First-principles data

With PET-OMat-S (machine-learned potential), we obtain for the (100) surface plane of monoclinic cobalt monogermanide (thickness t = 17.1 Å) a surface energy of 1.7 J/m².
With PBE, we obtain for the (11-20) surface of AlGaMgO4 (R3m) (4.8 Å film) a surface energy of 0.7 J/m².
With PBEsol, we obtain for the (11-20) surface of ScAlN2 (P3m1) (6.7 Å film) a surface energy of 1.6 J/m².
With PBEsol, we obtain for the (100) surface plane of orthorhombic AlGaN$_{2}$ (Pca2$_{1}$, no. 29) (thickness t = 13.7 Å) (remark: doubtful: it includes the strain energy of another functional's geometry) a surface energy of 2.0 J/m².
Calculations on the (010) surface plane of orthorhombic Ta$_{4}$WC$_{5}$ (Immm, no. 71) (thickness t = 4.4 Å) with PBE (remark: doubtful: it includes the strain energy of another functional's geometry) yield a surface energy of 1.7 J/m².
With r²SCAN, we obtain for the (010) surface plane of η2-AlCu (thickness t = 4.0 Å) a surface energy of 1.4 J/m².
With PET-MAD-S 1.6 (machine-learned potential), we obtain for the (100) surface plane of tetragonal tungsten digermanide (I4/mmm, no. 139) (thickness t = 5.0 Å) a surface energy of 1.8 J/m².
With r²SCAN, we obtain for the (001) surface plane of MoAlB MAB phase (Cmcm, no. 63) (thickness t = 7.7 Å) (remark: doubtful: it includes the strain energy of another functional's geometry) a surface energy of 3.0 J/m².